SiZn3 in P63/mmc, #194 by MACE-MPA-0 (machine-learned potential) → cell volume per atom 15 Å³ per atom
L10 IrV by r2SCAN (remark: without LO-TO splitting) → highest phonon wavenumber at q = 0 (without LO–TO splitting) 245 cm^-1
potassium peroxydicarbonate (KCO3) in R-3c, #167 by r2SCAN → ρ_calc 1.882 g/cm^3, nearest-neighbor distance averaged over all atoms 1.563 angstrom, lattice parameter along the a axis 5.534 angstrom, c lattice constant 19.79 angstrom, ⟨d⟩ from the K site to its 6 NNs 2.742 angstrom
Mg2Ge2PSb3 in C2 by r2SCAN (remark: doubtful) → average electron effective mass 0.11 m_0
CoMoW2 in Ama2, #40 by HSE06 → DOS within ~0.4 eV of E_F 0.507 states/eV per atom, spin polarization ratio near the Fermi energy -5.18 %, largest single-site spin moment (m_max) 2.186 Bohr magnetons, energy of mixing ΔE_mix (reference states: Mo3Co and W3Co, both in space group Pm-3n) -6.38 meV per atom
Cd3MgSe2Te2 in Amm2, #38 by PET-MAD-S 1.6 (machine-learned potential) → cell volume per atom 31 Å³ per atom
Ag2Al4CuIr in P3m1, #156, under uniaxial strain of +1.6% in the [11-20] direction, other dimensions fixed by r2SCAN → lowest optical phonon frequency at Γ (imaginary shown as negative) 37.71 cm^-1
GeNi2Sc2 in Immm, #71, +1% equibiaxial strain in (010) by r2SCAN → maximum first-shell bond length around nickel 2.813 angstrom, strain perpendicular to the (010) plane -0.695 %